First-principles data

grain-boundary diffusion of Cl along the Σ11 (113)[11̄0] symmetric tilt boundary of fcc Cu / GGA-PBEsol (remark: the same calculation in r2SCAN missed its lab check) / E_seg relative to the most stable bulk Cu site (negative = bound) -0.46 eV